Calculated properties

r²SCAN+rVV10 predicts that the band of the O-H stretch of weakly hydrogen-bonded OH bonded to Hf and Si (one mode per cell) at the reacting site after the step O-HfBr3* + H2S → O-HfBr2(SH)* + HBr (earlier: HfBr4 binds at O-H and loses Br as HBr) on α-cristobalite SiO2(101) with 4.9 single silanols per nm² (1.6 nm² cell) (remark: such values missed their lab check in r2SCAN+rVV10; the product may have lower forms) has a harmonic wavenumber of 3592 1/cm and a harmonic frequency ω of the deuterated analog (D for H) of 2615 1/cm. rev-vdW-DF2 gives the band of the O-H stretch of OH bonded to Ga (2 modes per cell) at the reacting site before the step O-H* + O-AlCl2* → (O)2AlCl* + HCl (earlier: AlCl3 monomer binds at O-H and loses Cl as HCl) on amorphous InGaZnO₄ surface carrying 6.9 × 10¹⁴ OH/cm² (1.2 nm² cell) (remark: such values missed their lab check in r2SCAN+rVV10; one small patch, and a learned potential made the glass; other bonds also changed, which the equation doesn't show) a harmonic vibrational frequency (intensity-weighted average) of 3671 1/cm. r2SCAN gives C on P's site next to O on P's site in zinc-blende InP (F-43m) (charge 0, Cs symmetry, local vibrational mode: the 5th highest of 6) (remark: the structure may be metastable in r2SCAN) a harmonic wavenumber of 387 1/cm and a harmonic wavenumber after ¹⁶O → ¹⁸O isotopic substitution of the defect's oxygen of 367 1/cm. r²SCAN+rVV10 gives a gain peak (mostly the Si-H stretch of SiH bonded to three Si) in the infrared difference spectrum (after less before, reacting groups only, field normal to the surface, 20 cm-1 line width) of the step BCl3(g) → BCl2* + Cl* (at two bonded surface atoms (bare Si and bare Si)) on otherwise H-covered Si(110) (1.3 nm² cell) (remark: the product may have lower forms) a harmonic wavenumber of 2179 1/cm.